At the r2SCAN meta-GGA level, Fe6GaGe (P4/mmm) (remark: without LO-TO splitting) shows a highest-frequency Γ mode without LO–TO splitting of 307 cm-1. At the r2SCAN + spin-orbit coupling level, tungsten molybdenum sulfide (W2MoS6) (P3m1, No. 156) (remark: The undoped crystal's own electrons and holes change the coefficient by 10 μV/K or more up to 10¹⁸ per cm³ at 900 K, and the second set's often at heavier doping and lower temperature too. Those values hang on the gap, and on giving electrons and holes the same relaxation time. r2SCAN usually makes a gap too narrow. HSE06 gives these bands a gap of 1.35 eV) shows a thermopower of the undoped material at 600 K assuming DOS-proportional scattering of 268 uV/K and a thermopower of the undoped material at 900 K assuming DOS-proportional scattering of 300 uV/K. According to r2SCAN + spin-orbit coupling, holes in Y2VO4(PO4) (I-4m2) has a peak thermoelectric power factor per relaxation time at 300 K of 11 ×10¹⁰ W/(m K² s), a peak thermoelectric power factor per relaxation time at 600 K of 23 ×10¹⁰ W/(m K² s) and a peak thermoelectric power factor per relaxation time at 900 K of 32 ×10¹⁰ W/(m K² s). At the HSE06 + spin-orbit coupling level, n-type conduction in zinc rhodate spinel shows an absolute Seebeck coefficient S(T = 600 K) at doping level N = 1e+18 cm⁻³ of -669 uV/K, an absolute Seebeck coefficient S(T = 600 K) at doping level N = 1e+19 cm⁻³ of -471 uV/K, an absolute Seebeck coefficient S(T = 600 K) at doping level N = 1e+20 cm⁻³ of -276 uV/K and an absolute Seebeck coefficient S(T = 600 K) at doping level N = 1e+21 cm⁻³ of -109 uV/K.